First-principles data

a single Al atom adsorbed on Pt(111) at a biaxial strain of −3% was studied in r²SCAN+rVV10 (remark: not checked against measurements; probably depends on the cell's size), where its lowest hopping diffusion barrier equals 0.250 eV.
Within DFT (PBEsol), Ni_1 on Rh(110) (remark: the same calculation in r2SCAN+rVV10 missed its lab check on barriers) is found to have a lowest hopping diffusion barrier of 0.541 eV and an E_d (hopping, second easiest direction) of 1.452 eV.
an isolated Fe adatom on the bare TaC(100) surface was studied in r²SCAN+rVV10 (remark: this method missed its lab check on barriers), where its lowest hopping diffusion barrier equals 0.455 eV.
Within r²SCAN+rVV10, a lone Ru adatom on the Sn-alloyed Cu(100) surface, with Sn in 25% of top-layer sites (remark: not checked against measurements; the search for paths was incomplete; a lower route may have been missed; a lower site may have been missed; the adatom is metastable, as it's lower once it enters or rearranges the surface; it may sink or react before it hops; the adatom is partly embedded, or the surface buckles under it; the added element's arrangement is assumed) is found to have a lowest hopping diffusion barrier of 0.614 eV.
Within rev-vdW-DF2, a single Ta adatom on monolayer h-BN under 1.5% of biaxial tension (remark: the same calculation in r2SCAN+rVV10 missed its lab check on barriers; functionals disagree on its spin) is found to have a lowest hopping diffusion barrier of 0.131 eV.
Within RPBE, a lone Co adatom on the Ag-alloyed Mo(110) surface, with Ag in 25% of top-layer sites (remark: not checked against measurements; functionals disagree on its spin; the added element's arrangement is assumed) is found to have a lowest hopping diffusion barrier of 1.086 eV and an adatom–substrate atom exchange barrier of 1.140 eV.
Within RPBE, a lone W adatom on the Mn-alloyed Ta(110) surface, with Mn in 25% of top-layer sites (remark: not checked against measurements; the clean slab's structure differs between functionals; the added element's arrangement is assumed) is found to have a lowest hopping diffusion barrier of 1.527 eV and an adatom–substrate atom exchange barrier of 0.404 eV.
an isolated Ge adatom on the bare InAs(110) surface was studied in DFT (PBEsol) (remark: the same calculation in r2SCAN+rVV10 missed its lab check on barriers), where its lowest hopping diffusion barrier equals 0.678 eV and its E_d (hopping, second easiest direction) equals 0.833 eV.
Within HSE06//r²SCAN+rVV10, one palladium atom adsorbed on the bare (0001) face of β-phase Si₃N₄ (remark: the same calculation in r2SCAN+rVV10 missed its lab check on barriers; the surface is metastable, as it has a lower form) is found to have a lowest hopping diffusion barrier of 1.990 eV.
a single Co adatom on monolayer 1T-ZrS2 was studied in r²SCAN+rVV10 (remark: this method missed its lab check on barriers; may depend on the cell and k-mesh; assumes that the spin changes freely along the path), where its lowest hopping diffusion barrier equals 0.872 eV.
Ga_1 on Ni(111) was studied in RPBE (remark: the same calculation in r2SCAN+rVV10 missed its lab check on barriers), where its lowest hopping diffusion barrier equals 0.056 eV.
Within r²SCAN+rVV10, Cr_1 on Al(111) (remark: this method missed its lab check on barriers) is found to have a lowest hopping diffusion barrier of 0.028 eV.
an isolated Hf adatom on the bare GaN(101̄0) surface was studied in DFT (PBEsol) (remark: the same calculation in r2SCAN+rVV10 missed its lab check on barriers; the adatom is metastable, as it's lower once it enters or rearranges the surface; it may sink or react before it hops), where its lowest hopping diffusion barrier equals 1.803 eV.
an isolated P adatom on a 1T-SnS₂ monolayer was studied in DFT (PBEsol) (remark: the same calculation in r2SCAN+rVV10 missed its lab check on barriers), where its lowest hopping diffusion barrier equals 0.544 eV.
an isolated platinum adatom on the (0001) surface of cobalt subjected to 3% tensile biaxial strain was studied in RPBE (remark: not checked against measurements), where its lowest hopping diffusion barrier equals 0.161 eV.
Within DFT (PBEsol), H_1 on W(211) (remark: the same calculation in r2SCAN+rVV10 missed its lab check on barriers) is found to have a lowest hopping diffusion barrier of 0.591 eV and an E_d (hopping, second easiest direction) of 0.713 eV.